| Compound | Space group | Theory | Result |
|---|---|---|---|
| ScNiIn5 | P4/mmm, no. 123 | DFT (r2SCAN) | interband ε2 (0.5 eV) 37; interband ε2 (0.75 eV) 35; interband ε2 (1 eV) 34; interband ε2 (1.25 eV) 33; interband ε2 (1.5 eV) 34; interband ε2 (2 eV) 30 |
| HfZrRuRh | F-43m, no. 216 | DFT (r2SCAN) | interband ε2 (0.5 eV) 70; interband ε2 (0.75 eV) 35; interband ε2 (1 eV) 20; interband ε2 (1.25 eV) 17; interband ε2 (1.5 eV) 19; interband ε2 (2 eV) 13 |
| Zr5Al3P | P63/mcm, no. 193 | DFT (r2SCAN) | interband ε2 (0.5 eV) 47; interband ε2 (0.75 eV) 34; interband ε2 (1 eV) 31; interband ε2 (1.25 eV) 30; interband ε2 (1.5 eV) 26; interband ε2 (2 eV) 18 |
| Hf4Zr3Ti | Pmm2, no. 25 | DFT (r2SCAN) | interband ε2 (3 eV) 17; interband ε2 (5 eV) 7.4 |
| Ca2PtSb | P21/m, no. 11 | r2SCAN+rVV10 | interband ε2 (3 eV) 8.1; interband ε2 (5 eV) 6.0 |
| YCu2GaAl | P4/nmm, no. 129 | DFT (r2SCAN) | interband ε2 (3 eV) 9.2; interband ε2 (5 eV) 8.5 |
| Y8CP3S3 | R-3m | DFT (r2SCAN) | interband ε2 (3 eV) 5.3; interband ε2 (5 eV) 6.5 |
| LaHfNi2 | P4/mmm, no. 123 | DFT (r2SCAN) | interband ε2 (3 eV) 13; interband ε2 (5 eV) 8.7 |
| Cs3Ca4F12 | Im-3m, no. 229 | DFT (r2SCAN) | interband ε2 (0.5 eV) 0.81; interband ε2 (0.75 eV) 0.46; interband ε2 (1 eV) 0.15; interband ε2 (1.25 eV) 0.06; interband ε2 (1.5 eV) 0.02; interband ε2 (2 eV) 0.00 |
| Y2Cu2Sn | P4/mbm, no. 127 | DFT (r2SCAN) | interband ε2 (0.5 eV) 46; interband ε2 (0.75 eV) 31; interband ε2 (1 eV) 36; interband ε2 (1.25 eV) 32; interband ε2 (1.5 eV) 21; interband ε2 (2 eV) 16 |
| Sr2Au4InSi3 | P-4m2, no. 115 | DFT (r2SCAN) | interband ε2 (0.5 eV) 55; interband ε2 (0.75 eV) 26; interband ε2 (1 eV) 17; interband ε2 (1.25 eV) 15; interband ε2 (1.5 eV) 14; interband ε2 (2 eV) 16 |
| EuBe13 | Fm-3c, no. 226 | DFT (r2SCAN) | interband ε2 (0.5 eV) 61; interband ε2 (0.75 eV) 39; interband ε2 (1 eV) 28; interband ε2 (1.25 eV) 32; interband ε2 (1.5 eV) 25; interband ε2 (2 eV) 18 |
| Ta3Rh | Pm-3n, no. 223 | DFT (r2SCAN) | interband ε2 (3 eV) 16; interband ε2 (5 eV) 9.5 |
| Sr3Pd2Au | Cmmm, no. 65 | DFT (r2SCAN) | interband ε2 (0.5 eV) 8.7; interband ε2 (0.75 eV) 17; interband ε2 (1 eV) 14; interband ε2 (1.25 eV) 19; interband ε2 (1.5 eV) 21; interband ε2 (2 eV) 14 |
| Sr2PdPtN | P4/mmm, no. 123 | DFT (r2SCAN) | interband ε2 (0.5 eV) 14; interband ε2 (0.75 eV) 13; interband ε2 (1 eV) 15; interband ε2 (1.25 eV) 11; interband ε2 (1.5 eV) 12; interband ε2 (2 eV) 14 |
| K6Hg2O | Fm-3m | DFT (r2SCAN) | interband ε2 (0.5 eV) 40; interband ε2 (0.75 eV) 19; interband ε2 (1 eV) 8.0; interband ε2 (1.25 eV) 7.7; interband ε2 (1.5 eV) 5.0; interband ε2 (2 eV) 1.4 |